gaseous Zr(MeCp)Me⁻ (quartet, anion of: methyl(methylcyclopentadienyl)zirconium) was studied in ωB97X-D3(BJ) (remark: a ground state's spin is unsure), where its center-to-ligand d_min(Zr–C) equals 2.346 Å, its longest Zr(center)–C(ligand) distance equals 2.518 Å and its C-Zr-MeCp angle equals 158 degrees.
Within PBE0-D3(BJ), gaseous ZnMe(NHiPr) is found to have a central-atom-to-ligand Zn-C distance of 1.911 Å, a central-atom-to-ligand Zn-N distance of 1.806 Å, a partial charge on the central Zn from IAO population analysis of 1.25 e and a QTAIM atomic charge q(Zn) at the central atom of 0.93 e.
SrAu3In3 [#59] (r2SCAN structure, axes a < b < c) was studied in HSE06 + Boltzmann transport with a constant relaxation time (remark: the same calculation in r2SCAN missed its lab check on Hall coefficients for a constant mean free path; a component's sign depends on the scattering that is assumed), where its ordinary Hall coefficient R0 at 295 K in a weak field parallel to a (negative for electron-like carriers) equals 4.08 ×10⁻¹⁰ m³/C, its ordinary RH at 295 K (H ∥ b, low-field limit, negative if electron-like) equals 1.55 ×10⁻¹⁰ m³/C, its weak-field ordinary Hall constant at 295 K for a c-axis field (positive if hole-like) equals 0.567 ×10⁻¹⁰ m³/C and its orientation-averaged normal Hall coefficient at 295 K (low field, negative for n-type conduction) equals 2.07 ×10⁻¹⁰ m³/C.
isolated iridium atom on a free-standing hexagonal BN monolayer with a single boron vacancy was studied in HSE06+rVV10 on r²SCAN+rVV10 geometries (remark: not checked against measurements; leaving the opening costs more), where its penetration barrier through the sheet from the landing site equals 2.30 eV.
The band of the Si-O stretch of OH bonded to Si (mixed with the bend of OH bonded to Si; motion of the slab's own bonds; 4 modes per cell) at the reacting site before the step O-H* + Ru(EtCp)(dmpd) → O-Ru(EtCp)* + Hdmpd (dmpd = 2,4-dimethylpentadienyl) on (101) surface of α-cristobalite SiO2 with 4.9 Q³ silanols/nm² (1.6 nm² cell) was studied in GGA-PBEsol (remark: not checked against measurements; rough, from few k-points), where its IR intensity per cell summed over both in-plane directions equals 610 km/mol.
Si [Fd-3m] (in biaxial tension in (100), equal strains in the plane, free along its normal) was studied in r²SCAN, where its volumetric strain under a biaxial strain of 0.8% equals 1.0 %, its volumetric strain under a biaxial strain of 2% equals 2.5 %, its volumetric strain under a biaxial strain of 4% equals 5.0 %, its volumetric strain under a biaxial strain of 6% equals 7.3 %, its volumetric strain under a biaxial strain of 8% equals 9.5 % and its volumetric strain under a biaxial strain of 10% equals 11.2 %.
Within ωB97M-V//ωB97X-D3(BJ), the gas-phase abstraction CoCl2 + CH3 → CoCl + CH3Cl (remark: this method missed its lab check on transition metals' reaction enthalpies) is found to have a ΔH_rxn at 298 K of 36.4 kJ mol⁻¹, a reaction Gibbs energy ΔrG at 100 °C and 1 bar of 37.2 kJ mol⁻¹, a reaction Gibbs energy ΔrG at 200 °C and 1 bar of 37.3 kJ mol⁻¹, a reaction Gibbs energy ΔrG at 300 °C and 1 bar of 37.7 kJ mol⁻¹ and a reaction Gibbs energy ΔrG at 400 °C and 1 bar of 38.2 kJ mol⁻¹.
Within CCSD(T)//ωB97X-D3(BJ), gaseous GeH2(SMe2) (name: (dimethyl sulfide)dihydridogermanium) (remark: not checked against measurements) is found to have an IP_vert of 7.94 eV, an IP_ad of 7.26 eV, an AEA (anion consists of loosely bound fragments) of 0.41 eV and a vertical detachment energy of the anion (weakly bound fragments) of 1.35 eV.
Within scalar-relativistic LDA, a free pair of neutral aluminum and xenon atoms (lowest electronic state found, relative to the separate atoms) (remark: not checked against measurements) is found to have an interaction energy ΔE_int at 2 Å of 4.146 eV, an interaction energy ΔE_int at 2.2 Å of 1.962 eV, an interaction energy ΔE_int at 2.4 Å of 0.849 eV, an interaction energy ΔE_int at 2.6 Å of 0.283 eV, an interaction energy ΔE_int at 2.8 Å of 0.005 eV and an interaction energy ΔE_int at 3 Å of -0.119 eV.
A silicon vacancy (V_Si) in TiSi2 (titanium disilicide) [#70] (with a the shortest axis and c the longest) was studied in RPBE + defect scattering theory (remark: not checked against measurements), where its isotropic average of the dilute-limit defect resistivity per at.% equals 28.2 μΩ cm per at.%.
gaseous Mo(dmae)2 (name: bis(2-dimethylaminoethoxo)molybdenum) was studied in binary-encounter-Bethe (BEB) theory on Hartree-Fock orbitals with an ωB97M-V threshold (remark: not checked against measurements; Hartree-Fock's electronic state may differ from DFT's; a ground state's spin is unsure), where its total electron-impact ionization cross section at 8 eV equals 0.424 Å², its total electron-impact ionization cross section at 10 eV equals 1.01 Å², its total electron-impact ionization cross section at 12 eV equals 2.28 Å², its total electron-impact ionization cross section at 15 eV equals 4.97 Å², its total electron-impact ionization cross section at 20 eV equals 11.6 Å² and its total electron-impact ionization cross section at 30 eV equals 22.0 Å².
Within BEEF-vdW on rev-vdW-DF2 geometries, an ordered monolayer of the phosphonic acid C2H7O3P (R-PO(OH)2 → RPO3H* + H*, R = ethyl, H* on a surface anion) on adsorbate-free Cu2O(111) (4.84 molecules per nm², 3 per cell) (remark: this kind of calculation missed its lab check; such changes were mostly too negative; a non-stoichiometric surface may be more stable; not every molecule is bonded to the surface; protons moved, so the layer isn't quite the equation's product; includes a rearrangement of the surface) is found to have a work function shift ΔΦ on coating (vacuum-level step, excluding band bending) of -0.99 eV.
Within HSE06, aluminum on the zinc site paired with a zinc vacancy (Al_Zn–V_Zn) in wurtzite zinc monoxide (in its lowest form at each charge) (remark: not checked against measurements) is found to have a relaxation volume of the defect with charge 0 of -0.9 Å3, a strain derivative of the formation energy in charge state 0 under tensile biaxial strain in the (001) plane of -6 meV/%, a minimum ∂E_form/∂ε over orientations, uniaxial tension along [100] with lateral relaxation, charge state 0 of -15 meV/% and a strain derivative of the defect formation energy for uniaxial stress along [100] (tensile strain positive), charge state 0, maximum over defect orientations of 11 meV/%.
An O atom (bonded to 1 In and 3 Zn at 1.94 to 2.32 Å) in non-crystalline In-Zn oxide of metal composition In:Zn = 1:2 (defect-free, quenched sample 2) was studied in LAK on r²SCAN geometries (remark: such values missed their lab check; a learned potential made the glass), where its electric quadrupole coupling constant C_Q of the O-17 nucleus equals -1.22 MHz.
the reaction Mo((CH3)3CN)2(NH)* → Mo((CH3)3CN)2* + NH* on Mo/N-terminated β-Mo2N(001) was studied in optB88-vdW//rev-vdW-DF2 (remark: the same calculation in rev-vdW-DF2 missed its lab check), where its activation energy from the adsorbed reactant equals 1.11 eV.
the gas-phase dissociative electron attachment e⁻ + dioxane → C4H7O2⁻ (SMILES [CH]1COCCO1) + H (parent molecule: 1,4-dioxane) was studied in CCSD(T)//ωB97X-D3(BJ) (remark: not checked against measurements), where its 0 K thermochemical limit for the reaction equals 3.75 eV.
the cleavage of the Ge–Ge bond in the Ge cluster model GeH2F-GeH3 by aqueous HF2⁻ (3 further explicit waters, etchant at 1 mol/L, associative path) was studied in LC-ωPBE-D3(BJ)/SMD//B3LYP-D4 (remark: this method missed its lab check; the change with temperature is unreliable; ωB97M-V's barriers for Ge and SiGe are far above those from measured etch rates), where its per-bond log10 TST rate (rate in s⁻¹) for 1 M etchant at T = 80 °C equals -10.9.
CH3CC* → CH2CC* + H* on the N-terminated ε-TaN(10-11) surface was studied in r²SCAN+rVV10//rev-vdW-DF2 (remark: the same calculation in rev-vdW-DF2 missed its lab check), where its activation energy from the adsorbed reactant equals 0.61 eV.
Within PBEsol ΔSCF on r²SCAN+rVV10 geometries, a surface Ga atom (bonded to 3 O, and to Cl of the adsorbate; 1.1 Å below the adsorbate-free surface's top heavy atom) beside reacted SiHCl3 (split into Cl2HSi (on O and Zn) and Cl (on Ga)) on bare non-crystalline InGaZnO4 (coverage 0.86 per nm²) (remark: its lab check passed, but had no case like this; one small patch, and a learned potential made the glass; other products may be lower) is found to have a binding energy offset of the gallium 2p3/2 photoemission peak from the substrate's own peak of 0.73 eV.
Within r²SCAN, amorphous indium gallium oxide (1:5 In:Ga) with one O replaced by Cl (at an O site originally bonded to Ga at 1.91 Å, Ga at 2.06 Å, Ga at 2.07 Å, In at 2.33 Å, Fermi level at the conduction band minimum, against ½Cl2 and ½O2) (remark: a learned potential made the glass; not checked against measurements; one site in one model; includes a lasting rearrangement of the glass) is found to have an energy required to form the defect in charge state +1 of 1.85 eV.
gaseous AlBr2I (name: dibromoiodoaluminium) was studied in B2GP-PLYP-D3(BJ)//ωB97X-D3(BJ), where its IP_vert equals 10.07 eV and its IP_ad equals 9.77 eV.
Within scalar-relativistic r²SCAN, a free pair of neutral carbon and cadmium atoms (lowest electronic state found, the interaction energy over the bare nuclei's repulsion) (remark: not checked against measurements) is found to have a screening function at r = 0.45 Å of 0.0892, a screening function at r = 0.5 Å of 0.0743, a screening function at r = 0.6 Å of 0.0501, a screening function at r = 0.7 Å of 0.0333, a screening function at r = 0.8 Å of 0.0224 and a screening function at r = 0.9 Å of 0.0155.
Within rev-vdW-DF2, cyclo[C(CHCH)CCCHCH] adsorbed on Si-terminated NiSi2(111) (remark: this method missed its lab check) is found to have a ΔE_form (ref. CH4(g) and H2(g)) of 8.67 eV.
dissociative electron ionisation of an isolated TiF molecule (products: Ti, F⁺, 2 e⁻) was studied in PBE0-D3(BJ)//ωB97X-D3(BJ) (remark: not checked against measurements; a ground state's spin is unsure), where its 0 K thermochemical limit for the reaction equals 23.48 eV.